r²SCAN predicts that trigonal hafnium niobium tin boride (HfNbSnB) in P-3m1, no. 164 has an E_f of -0.55 eV atom⁻¹.
r2SCAN+rVV10 predicts that rhombohedral silver niobium bromide (AgNbBr₆) in R-3, no. 148 has an E_f of -0.85 eV atom⁻¹.
r²SCAN predicts that orthorhombic Ta-Nb-Rh compound TaNb₂Rh₅ in Pbam, no. 55 has an E_f of -0.51 eV atom⁻¹.
r2SCAN+U+rVV10 predicts that C10H24CoN2O16S2 in P-1 has an E_f of -0.79 eV atom⁻¹.
Experiment gives Al2O3 (corundum (α), R-3c) a formation enthalpy of -399.09 kcal/mol (298 K). r²SCAN gives Al2O3 in P21/c an E_f of -3.20 eV atom⁻¹.
r²SCAN predicts that tetragonal lanthanum nickel iridium phosphide (La₂Ni₃IrP₄) in P-4m2, no. 115 has an E_f of -1.05 eV atom⁻¹.
r²SCAN gives hexagonal scandium iron germanide (Sc₂Fe₆Ge₃) in P-62m, no. 189 an E_f of -0.24 eV atom⁻¹.
r2SCAN+rVV10 predicts that Fr2HgPo2 in C2/m has an E_f of -0.71 eV atom⁻¹.
r²SCAN predicts that rhombohedral La-Sc-Zn compound LaSc₂Zn₉ in R-3m, no. 166 has an E_f of -0.37 eV atom⁻¹.
r2SCAN+rVV10 gives orthorhombic barium rhodium antimonide (Ba₂RhSb) in Amm2, no. 38 an E_f of -0.74 eV atom⁻¹.
r²SCAN gives YMgAu2 in Fm-3m an E_f of -0.81 eV atom⁻¹.
r²SCAN predicts that PbCuF6 in P-1 has an E_f of -1.99 eV atom⁻¹.
r²SCAN predicts that monoclinic sodium manganese plutonium sulfide (Na₃Mn₂PuS₆) in C2/m, no. 12 has an E_f of -1.39 eV atom⁻¹.
r²SCAN gives hexagonal hafnium palladium phosphide (HfPdP) in P-62m, no. 189 an E_f of -1.02 eV atom⁻¹.
r²SCAN gives SrNdAgS3 in C2/m an E_f of -1.84 eV atom⁻¹.
r²SCAN gives monoclinic Pt-Au-In compound PtAu₃In₂ in C2/m, no. 12 an E_f of -0.24 eV atom⁻¹.
r2SCAN+rVV10 predicts that orthorhombic Cl1 Ge1 H3 in Cmc2₁, no. 36 has an E_f of -0.25 eV atom⁻¹.
r²SCAN gives rhombohedral Ba-Ga compound Ba₇Ga₁₀ in R-3m, no. 166 an E_f of -0.50 eV atom⁻¹.
r²SCAN gives LiAcTh2N4 in Cmcm an E_f of -1.56 eV atom⁻¹.
r2SCAN+rVV10 predicts that orthorhombic Br3 Cd2 Cl4 Cs3 in Immm, no. 71 has an E_f of -1.78 eV atom⁻¹.
r²SCAN gives monoclinic Ga1 S2 Sc6 Se3 in C2/m, no. 12 an E_f of -1.73 eV atom⁻¹.
r²SCAN predicts that monoclinic gold aluminum sulfide (AuAlS₂) in Cc, no. 9 has an E_f of -0.79 eV atom⁻¹.
r²SCAN predicts that Sr2CuGa3Al4 in P-4m2 has an E_f of -0.38 eV atom⁻¹.
r²SCAN gives cubic copper manganese aluminum selenide (CuMn₄AlSe₈) in F-43m, no. 216 an E_f of -0.76 eV atom⁻¹.
r²SCAN gives orthorhombic Ta-Fe compound TaFe₅ in Cmmm, no. 65 an E_f of 0.01 eV atom⁻¹.
r²SCAN gives hexagonal strontium rhodium silicide (SrRh₃Si₂) in P6/mmm, no. 191 an E_f of -0.93 eV atom⁻¹.
r²SCAN predicts that monoclinic Br1 F6 Np2 in C2/m, no. 12 has an E_f of -3.73 eV atom⁻¹.
r²SCAN predicts that hexagonal lithium strontium copper phosphide (LiSr₂CuP₂) in P-6m2, no. 187 has an E_f of -1.04 eV atom⁻¹.
r²SCAN gives trigonal Sc-W-Ru compound Sc₂WRu₃ in P-3m1, no. 164 an E_f of -0.48 eV atom⁻¹.
r²SCAN predicts that cubic Mn-Co-Pt-Al compound MnCoPtAl in F-43m, no. 216 has an E_f of -0.71 eV atom⁻¹.
r²SCAN gives monoclinic La-Fe-Zn compound La₃FeZn in C2/m, no. 12 an E_f of -0.02 eV atom⁻¹.
r²SCAN gives cubic Ag-Zr-Al compound Ag₂ZrAl in Fm-3m, no. 225 an E_f of -0.17 eV atom⁻¹.